compound; space group; case; method; remark; result; observed
bare Cu(100); -; "O atom (in O2; bonded to O, and to 2 Cu of the surface; one of 2 alike) of reacted O3 (split into O (on Cu) and O2 (on Cu)), coverage 0.99 per nm²"; RPBE ΔSCF on r2SCAN+rVV10 geometries; "not checked against measurements; other products may be lower"; ΔBE(O 1s) relative to O-bonded O in O3 gas, after adding the adsorbate-free surface work function Φ -6.84 eV; -
bare Ru(0001) surface; -; "reaction C5H14NSi* + H2 → SiMe3(NMe2) + H* at a full inhibitor layer of (dimethylamino)trimethylsilane (bound by SiMe3(NMe2) → SiC5H14N* + ½ H2; 1.9 per nm²), lateral cell area: 1.57 nm²"; rev-vdW-DF2//r2SCAN+rVV10; r2SCAN+rVV10 missed its lab check on layers' densities and losses; "reaction energy to the adsorbed products, relative to the separated reactants -0.47 eV; net reaction energy with reactants and products at infinite separation 0.45 eV; energy cost of desorbing the volatile by-product 0.92 eV"; -
monoclinic (P21/c) ZrO2 with Al on 6.25% of the cation sites and V on 6.25% of the cation sites; -; stress-free, one quasi-random Zr28Al2V2O64 cell; HSE06 hybrid DFT; not checked against measurements; calculated bandgap (counting any defect levels) 3.67 eV; -
Al at the Σ11 (113)[1-10] symmetric tilt grain boundary of fcc Rh; -; replacing rhodium 2.3 Å from the grain-boundary plane, one solute atom for every 0.84 nm²; r2SCAN meta-GGA; this method missed its lab check; segregation energy ΔE_seg from a bulk Rh substitutional site (negative if bound) 0.06 eV; -
BH3* dissociation to BH2* + H* on F/Mo(110) with 10.7 F atoms/nm²; -; simulation cell of 1.12 nm² in the surface plane; harmonic transition-state theory on rev-vdW-DF2; "this method missed its lab check on clean surfaces' barriers; the layer has a lower arrangement that the search missed; the layer rearranges into a higher form than its reference, and a lower one may exist; any barrier to entering the layer is left out"; log10(reaction probability per collision from the gas) at 300 °C, site blocking by the layer ignored 0.0; -
monoclinic HfO2; -; rhenium substitutional on hafnium (Re_Hf), total magnetization (μB): 1 for q = -2, 0 for q = -3, metastable minimum for q = -2; HISS; one charge is never the lowest (negative U); "generalised configuration coordinate offset ΔQ between the -2 and -3 charge states 2.69 amu^½ Å; ΔR_max between charge states -2 and -3 0.17 Å"; -
zinc blende ZnSe; F-43m, No. 216; antimony substitutional on zinc (Sb_Zn); DD-RSH-CAM; -; "ε(2+/+) − E_v 0.68 eV; E_c − ε(2+/+) 2.40 eV; ε(+/0) − E_v 2.17 eV; donor ionization energy (+/0) 0.91 eV; acceptor ionization energy (0/-) 2.76 eV; E_c − ε(0/-) 0.32 eV"; ZnSe (F-43m): defect level above the valence band = 0.7 eV (for Sb, acceptor)
Mo in place of one Si atom in the top plane of the Si-terminated C49-TiSi2(021) surface; -; axes a < c < b; RPBE on rescaled rev-vdW-DF2 geometries; "the same calculation in rev-vdW-DF2 missed its lab check on pure metals; the real surface would probably be partly covered by its own adatoms; metastable, as the impurity lies lower away from the site"; "ΔE_sub (Mo from Mo(s), Si to Si(s)) 1.86 eV; segregation energy ΔE_seg referenced to a like site 5.4 Å beneath the surface (negative values favour this site) 0.44 eV"; -